First-principles data

Mo2ReS6 (space group P3m1)
functional: r²SCAN+rVV10
near-Fermi-level density of states (DOS, window half-width ≈ 0.2 eV): 0.264 states/eV per atom
spin polarisation near the Fermi level: 68.29 %
max. atomic spin moment ms: 0.809 Bohr magnetons

cubic FeV (space group Pm-3m)
functional: SCAN
remark: doubtful
near-Fermi-level density of states (DOS, window half-width ≈ 0.2 eV): 0.865 states/eV per atom
avg. Fermi velocity vF: 4.047 10⁵ m/s
spin polarisation near the Fermi level: 7.44 %
max. atomic spin moment ms: 2.295 Bohr magnetons
experimental value: ordered moment = 1.14 μB (CsCl type, ordered, for Fe, approximate, derived from sublattice moments of 80% ordered sample)

tetragonal Zn2HgPSb (space group P4mm), same cell size and shape as HgZn2PAs
functional: r²SCAN+rVV10
remark: doubtful
near-Fermi-level density of states (DOS, window half-width ≈ 0.2 eV): 0.328 states/eV per atom

rhombohedral CuNi2Co (space group R3m)
functional: r²SCAN+rVV10
near-Fermi-level density of states (DOS, window half-width ≈ 0.2 eV): 0.985 states/eV per atom
avg. Fermi velocity vF: 3.103 10⁵ m/s
spin polarisation near the Fermi level: -70.70 %
max. atomic spin moment ms: 1.951 Bohr magnetons